Simulation summary

In2PSb (Cm); DFT-r2SCAN; mean P–neighbor distance (4 nearest neighbors): 2.593 angstrom
As1 B4 P3 (Cm); DFT-r2SCAN; mean P–neighbor distance (4 nearest neighbors): 1.975 angstrom; mean As–neighbor distance (4 nearest neighbors): 2.037 angstrom
ordered In0.75Ga0.25As0.25P0.75 (Pm); DFT-HSE06; mean P–neighbor distance (4 nearest neighbors): 2.516 angstrom; mean As–neighbor distance (4 nearest neighbors): 2.580 angstrom
As6 Bi1 P1 Ru4 (Cm); DFT-r2SCAN; mean P–neighbor distance (4 nearest neighbors): 2.451 angstrom; mean Bi–neighbor distance (4 nearest neighbors): 2.636 angstrom
Mg4AsPN6 (Cm); DFT-r2SCAN; mean P–neighbor distance (4 nearest neighbors): 1.658 angstrom; mean As–neighbor distance (4 nearest neighbors): 1.798 angstrom
ordered BaRh2GaAs0.5P0.5 (Amm2); DFT-r2SCAN; mean P–neighbor distance (4 nearest neighbors): 2.304 angstrom
InAl3P2Sb2 (Cm); DFT-HSE06; mean P–neighbor distance (4 nearest neighbors): 2.475 angstrom
As2 Ga3 In3 P2 Sb2 (Cm); DFT-r2SCAN; mean P–neighbor distance (4 nearest neighbors): 2.504 angstrom; mean As–neighbor distance (4 nearest neighbors): 2.542 angstrom
ordered In0.2Ga0.8Sb0.6P0.4 (Imm2); DFT-r2SCAN; mean P–neighbor distance (4 nearest neighbors): 2.460 angstrom
GaAl4P2N3 (C2); DFT-r2SCAN; mean P–neighbor distance (4 nearest neighbors): 2.308 angstrom; mean N–neighbor distance (4 nearest neighbors): 1.955 angstrom
As3 B6 P1 Sb2 (P1); DFT-r2SCAN; mean P–neighbor distance (4 nearest neighbors): 1.995 angstrom
InGaAl2P2Sb2 (P2); DFT-HSE06; mean P–neighbor distance (4 nearest neighbors): 2.474 angstrom
ordered In0.8Al0.2Sb0.2P0.8 (Imm2); DFT-r2SCAN; mean P–neighbor distance (4 nearest neighbors): 2.545 angstrom
Al1 Ga3 N3 P1 (Pm); DFT-HSE06; mean P–neighbor distance (4 nearest neighbors): 2.238 angstrom; mean N–neighbor distance (4 nearest neighbors): 1.986 angstrom
ordered In0.2Al0.8P0.4Sb0.6 (Cm); DFT-HSE06; mean P–neighbor distance (4 nearest neighbors): 2.436 angstrom
As1 B4 N2 P1 (Pm); DFT-r2SCAN; mean P–neighbor distance (4 nearest neighbors): 1.914 angstrom; mean As–neighbor distance (4 nearest neighbors): 1.973 angstrom